| Formula | Space group | Case | Method | Remark | Result |
|---|---|---|---|---|---|
| amorphous indium gallium zinc oxide with an atomic ratio of In:Ga:Zn = 2:1:3 | - | O vacancy holding one H (charge 0; as H on metal; the missing O was bonded to 1 In and 2 Zn; nearest metals Zn at 1.9 Å, In at 2.2 Å, Zn at 2.2 Å, In at 2.8 Å and Zn at 3.1 Å) | LAK on r2SCAN geometries | not checked against measurements; a learned potential made the glass; it may ionize in a larger cell; this form is never the stable one in HSE06 | rms EPR linewidth ΔB_rms (whole pattern, In, Ga and H hyperfine structure) 14.5 mT; square root of the second central moment of the full EPR spectrum due to In, Ga and H hyperfine interactions without the nucleus contributing most 12.6 mT; spin-density participation ratio normalised to a cell of about 160 atoms 0.035 |
| conversion of H3PO4 and AlCl2(SbH2)(H2O) to P(O)(OH)2(OAlCl2(H2O)) and SbH3 in aqueous medium | - | 1 M in pure H2O, no dissociation, no explicit solvent waters | ωB97M-V/SMD//B3LYP-D4 | checked against only a few measurements | Gibbs free energy of reaction at 25 °C -114.0 kJ/mol; electronic reaction energy -116.3 kJ/mol |
| fluorine-passivated Si(100)-2×1 surface with a single F on every dimer atom | - | N atom (bonded to 2 C and Zr, and to Si of the surface) of intact adsorbed ZrCp(NMe2)3, adsorbed at an areal density of 0.85/nm² | r2SCAN ΔSCF on r2SCAN+rVV10 geometries | not checked against measurements; at best metastable, as a reacted form is lower | N 1s chemical shift relative to N bonded to 2 C and Zr in gaseous cyclopentadienyltris(dimethylamido)zirconium, averaged over 3 such atoms 2.09 eV; initial-state part of the N 1s shift (relative to N bonded to 2 C and Zr in gaseous ZrCp(NMe2)3, a mean over 3 such atoms) 3.52 eV; final-state (screening) part of the N 1s shift (relative to N bonded to 2 C and Zr in gaseous ZrCp(NMe2)3, a mean over 3 such atoms) -1.43 eV |
| elementary step HCHO* → CH2* + O* on EtCp-covered Rh(111) (1.9 EtCp nm⁻²) | - | 1.57 nm² surface supercell | harmonic transition-state theory on RPBE//rev-vdW-DF2 | any barrier to entering the layer is left out | log10 of the reactive sticking probability at 300 °C, assuming no blocking by the layer -9.5 |
| fluorinated monoclinic ZrO2(-111), with 18.0 F per nm² | - | recoil ejection of ZrF from the surface, kick along the outward normal to the group ZrF as a whole, which has 3 Zr-O and 4 Zr-F bonds to the surface and whose Zr lies 1.80 Å below the highest atom, 1.33 nm² cell at 0 K, one trajectory after a recoil of 15.45 eV, the departing fragment being the kicked atoms with any ligands that hung on them, less any that have broken away | r2SCAN molecular dynamics | - | magnetic moment within the departing fragment's atomic spheres at 98.34 fs 0.00 μ_B; magnetic moment within the departing fragment's atomic spheres at 119.46 fs 0.00 μ_B; magnetic moment within the departing fragment's atomic spheres at 143.12 fs 0.00 μ_B; magnetic moment within the departing fragment's atomic spheres at 166.72 fs 0.00 μ_B; magnetic moment within the departing fragment's atomic spheres at 194.8 fs 0.00 μ_B |
| a-InZnO (In:Zn = 2:1) | - | O atom (bonded to 2 In and 2 Zn; 3.03 Å from the defect) at an O vacancy (charge +2; the missing O was bonded to 3 In; nearest metals In at 2.1 Å, In at 2.5 Å, In at 2.8 Å, Zn at 3.0 Å and Zn at 3.3 Å) | DFT (r2SCAN) | such values missed their lab check; a learned potential made the glass; includes a lasting rearrangement of the glass | C_Q(¹⁷O) 3.44 MHz; EFG asymmetry parameter η 0.80 |
| a-GaZnO (Ga:Zn = 1:5) | - | O atom (bonded to 1 Ga and 2 Zn; 3.70 Å from the defect) at an O vacancy (charge 0; the missing O was bonded to 4 Zn; nearest metals Zn at 1.5 Å, Zn at 1.8 Å, Zn at 1.9 Å, Zn at 2.5 Å and Zn at 3.3 Å) | LAK on r2SCAN geometries | such values missed their lab check; a learned potential made the glass | C_Q(¹⁷O) 4.94 MHz |
| a-InGaO (In:Ga = 1:2) | - | O atom (bonded to 2 In and 1 Ga; 2.75 Å from the defect) at an O vacancy holding two H (charge 0; as two H on metals; the missing O was bonded to 2 In and 1 Ga; nearest metals Ga at 1.9 Å, Ga at 2.7 Å, In at 2.9 Å, Ga at 3.2 Å and In at 3.3 Å) | LAK on r2SCAN geometries | such values missed their lab check; a learned potential made the glass | C_Q(¹⁷O) 5.40 MHz |
| gas-phase loss of pyridine from NbCl5(py) | - | py: pyridine | B2GP-PLYP-D3(BJ)//ωB97X-D3(BJ) | not checked against measurements | bond cleavage energy at 0 K 1.26 eV |
| wurtzite ZnO(0001) sandwiched between short-circuited Re(0001) electrodes | - | 8 cation monolayers, hcp Re strained to match the film in-plane, single-domain | r2SCAN+rVV10 | the same calculation in HSE06 missed its lab check; an interface reacted; a band edge is near the Fermi level in r2SCAN+rVV10, so carriers may spill into the film | Φ_n (P pointing away from the interface) -0.86 eV; n-type SBH (polarization into the interface) -0.04 eV; hole barrier Φ_h at the interface with negative bound polarization charge 2.04 eV; Schottky barrier for holes Φ_Bp (P toward the contact) 1.22 eV |
| reaction NiCp(NO)(g) + 23/4 O2(g) → Ni(s) + 5 CO2(g) + 1/2 N2(g) + 5/2 H2O(g) | - | - | rev-vdW-DF2 | this method missed its lab check, putting depositions too far uphill | reaction energy without zero-point or thermal corrections -26.32 eV; reaction Gibbs energy at 200 °C with all gaseous species at partial pressures of 1 bar -26.86 eV; reaction Gibbs energy at 300 °C with all gaseous species at partial pressures of 1 bar -27.01 eV; reaction Gibbs energy at 400 °C with all gaseous species at partial pressures of 1 bar -27.16 eV |
| Ti | P63/mmc | free-standing 1.16 nm diameter [2-1-10] nanowire, 18 atoms per repeat | PBEsol on rescaled r2SCAN geometries | not checked against measurements; partly reconstructed from the ideal cut | formation energy per atom relative to the parent bulk crystal at 0 K 0.796 eV/atom; surface excess energy based on nominal area at 0 K 2.19 J m-2 |
| single F-for-O substitution in an amorphous oxide with cation composition In:Ga:Zn = 3:1:2 | - | O site, d(O–In) = 2.08, 2.16, 2.20, 2.28 Å in the pristine structure | hybrid DFT (HSE06) | a learned potential made the glass; not checked against measurements; one site in one model | Fermi level, counted upwards from the conduction band minimum, at which the ion takes two electrons and parts into a neutral O vacancy and a distant ion (charge +1) 0.47 eV |
| hydrogen-covered (000-1) face of 4H-SiC with bilayer-height steps | - | those unreacted Si-H bonds that were held in place (3 per cell) around the step SiH2(g) + H* → SiH3* (at a surface Si atom at a step's edge; with very narrow terraces), 2.6 nm² supercell | finite-field PBEsol | not checked against measurements; the product may have lower forms; each bond is taken as a local mode | total IR absorption intensity of these bonds' stretches in the step's product state (E-field along the surface normal) 12 km/mol |
| alpha-alumina | R-3c | (C_Al–Mg_Al) defect complex, ground-state configuration in each charge state | DFT (r2SCAN) | not checked against measurements | trap level E_t − E_v (−1/0) 4.25 eV; shift per unit pressure of the (0/-1) defect level measured from the valence band edge, E_T − E_V -10 meV/GPa; d(E_C − E_T)/dp, 0/-1 level 60 meV/GPa |
| H-decorated In_Si near the (001) Si–HfO2 interface | - | in the silicon, 3.0 Å away from interface 1 with HfO2, top (001) face | DFT (r2SCAN) | one site in one model; its depth differs with its charge; not checked against measurements | binding energy E_b referenced to an isolated H atom, positive for a bound state, with the defect charge unchanged at +1 2.08 eV; binding energy E_b referenced to an isolated H atom, positive for a bound state, with the defect charge unchanged at 0 3.09 eV; binding energy E_b with respect to a free H atom (E_F at the Si VBM, E_b > 0 if bound) 3.09 eV; binding energy relative to an isolated H atom with the Fermi level at Si midgap (positive = bound) 2.93 eV; E_b vs. free H atom (E_F = E_C of Si, positive if bound) 2.55 eV |